Computed values

crystal, space group, system, method, V/N [Å³/atom]
Li2ScAsS4, No. 12, -, PBE, 18.1
CoPt2NiSi4, Pm, -, rev-vdW-DF2, 13.6
Sc5GaN6, No. 12, -, r²SCAN, 11.1
zinc-blende Sn0.5Ge0.5, -, -, GFN1-xTB (tight binding), 28.3
ordered Sn0.75Si0.25O2, No. 71, +2.25% biaxial strain in the (001) plane, rigid-ion Morse (force field), 11.4
Li2Mg, No. 227, -, MACE-MPA-0 (machine-learned potential), 19.9
Ga3PAs2, No. 31, -, PBEsol, 21.8
Zr5C2N3, No. 166, +1.2% biaxial strain in the (0001) plane, SevenNet-l3i5 (machine-learned potential), 12.8
In2Ga2AlAs5, No. 8, +1% uniaxial strain along [001], r²SCAN, 25.0
GaAlCO, No. 156, +2.4% uniaxial strain along [0001], PBE+D3(BJ), 12.2
InGaN2, P3m1, +1% uniaxial strain along [11-20], PBE, 14.0
HfSnS4, No. 164, +1.6% biaxial strain in the (0001) plane, optB88-vdW, 23.4